[r2SCAN on r2SCAN+rVV10 geometries] anatase TiO2(001) hydroxylated to 4.7 terminal OH groups/nm², surface Ti atom (bonded to 6 O; 1.5 Å below the adsorbate-free surface's top heavy atom) beside the adsorbed product of the step O-H* + TiCl4 → O-TiCl3* + HCl, at a coverage of 0.78/nm² (remark: the real surface's full reconstruction is left out; the product may have lower forms): Ti Bader charge (ground state) = 2.31 e
[HSE06 (partly with r2SCAN force constants) + T-matrix and Boltzmann transport] indium gallium zinc oxide (ZnInGaO4) (R3m, no. 160), B_Ga, ordered structure, neutral charge state, defect concentration 1×10²⁰ cm⁻³ (remark: the same calculation in r2SCAN missed its lab check; the real, disordered material conducts heat much less well): avg. phonon-defect scattering rate (ΔIFC only, f = 0.5 THz) = 0.021 ns⁻¹, avg. phonon-defect scattering rate (ΔIFC only, f = 1 THz) = 0.25 ns⁻¹, avg. phonon-defect scattering rate (ΔIFC only, f = 1.5 THz) = 1.3 ns⁻¹, avg. phonon-defect scattering rate (ΔIFC only, f = 2 THz) = 6.7 ns⁻¹, avg. phonon-defect scattering rate (ΔIFC only, f = 3 THz) = 58 ns⁻¹, avg. phonon-defect scattering rate (ΔIFC only, f = 4 THz) = 75 ns⁻¹